| formula | symmetry | system | theory | remark | result | lab value |
|---|---|---|---|---|---|---|
| SrCa4S5(110) surface | C2/m, No. 12 | 11.4 Å film | HSE06 hybrid DFT | - | surface energy 1.07 J/m2 | - |
| BaPbF6 | R-3m | neutral F vacancy, 24-atom cell | HISS | doubtful | calculated widest gap near the Fermi level 2.758 eV | - |
| LaGaAl3 | I4mm, No. 107 | neutral La-on-Al antisite (4-fold site), 45-atom cell | r2SCAN+D4 | - | density of states within about 0.4 eV of the Fermi level 0.445 states/eV per atom | - |
| ScAsSe | I4/mmm | neutral As vacancy, 30-atom cell, from the pure elements | PET-OMat-S (machine-learned potential) | - | formation energy 0.61 eV | - |
| Si8Ge3Sn5 | P1, No. 1 | Si-site B (site 5 of 8), 1 in 16 | HSE06 hybrid DFT | doubtful: it includes the strain energy of another functional's geometry | substitution energy 1.09 eV | - |
| Nb2TiMoC4(100) surface | I-4m2, No. 119 | 6.6 Å film | HSE06 hybrid DFT | doubtful: it includes the strain energy of another functional's geometry | surface energy 1.55 J/m2 | - |
| Sc4Pt2AgZn(11-20) surface | R-3m, No. 166 | 11.6 Å film | SevenNet-0 (machine-learned potential) | - | surface energy 0.97 J/m2 | - |
| PtPdNi2Si2Ge2 | Pm, No. 6 | - | DFT (PBEsol) | - | formation energy -0.52 eV/atom | - |
| La2InGe | Amm2 | neutral La vacancy (next to 4 Ge and 3 In), 28-atom cell | DFT (PBEsol) | - | density of states within about 0.4 eV of the Fermi level 0.870 states/eV per atom | - |
| Pb3P2Se6 | P-3, No. 147 | - | TM | - | electron effective mass 0.38 m_e | - |
| HfRh6Si4 | P-6m2, No. 187 | Rh-site Ir (5-fold site), 1 in 18 | r2SCAN+rVV10 | - | density of states within about 0.4 eV of the Fermi level 0.378 states/eV per atom | - |
| NbW3 | Fm-3m, No. 225 | - | DFT (PBEsol) | - | density of states within about 0.4 eV of the Fermi level 0.414 states/eV per atom | - |
| InGa5AlSb7 | Cm, No. 8 | neutral native Al interstitial, 42-atom cell | BEEF-vdW | - | calculated gap between filled and empty levels 0.000 eV | - |
| Ta2Mo3 | R-3m | - | HSE12s | - | calculated band gap 0.00 eV | - |
| Zn6SiGe2O12 | P1 | - | r2SCAN+D3(BJ) | - | static dielectric constant 7.6 | - |
| Ca2Pd7GaP3 | I-4m2, No. 119 | neutral Pd-on-P antisite (4-fold site), 26-atom cell | DFT (PBEsol) | - | density of states within about 0.4 eV of the Fermi level 0.427 states/eV per atom | - |
| InAl5Sb6 | Pm, No. 6 | - | DFT (PBEsol) | - | calculated band gap 0.97 eV | - |
| LaCoZn(10-10) surface | P-62m, No. 189 | 12.1 Å film | r2SCAN+rVV10 | - | work function 2.88 eV | - |
| Rh3Cu(11-20) surface | R-3m, No. 166 | 13.3 Å film | vdW-DF-C09 | - | work function 4.60 eV | - |
| Ba4AsP(101) surface | P4/mmm, No. 123 | 13.2 Å film | HSE06 hybrid DFT | - | work function 2.03 eV | - |
| FePd3Cu(001) surface | Cmcm, No. 63 | 7.7 Å film | MACE-MPA-0 (machine-learned potential) | - | surface energy 1.59 J/m2 | - |
| MgCd2STe2(11-20) surface | P3m1, No. 156 | 4.4 Å film | r2SCAN meta-GGA | - | calculated band gap 2.75 eV | - |
| beryllium selenide | P4/nmm, No. 129 | neutral interstitial H, 64-atom cell | M06-SX | - | calculated widest gap near the Fermi level 2.635 eV; calculated gap between filled and empty levels 2.635 eV; net spin moment of the cell 1 μB; largest spin moment on one atom 0.324 μB | undoped BeSe (F-43m): band gap 4.2 eV |
| Sc5HfN4 | C2/m, No. 12 | - | MACE-MPA-0 (machine-learned potential) | - | lowest optical phonon at the zone centre (negative if imaginary) 130.0 cm⁻¹ | - |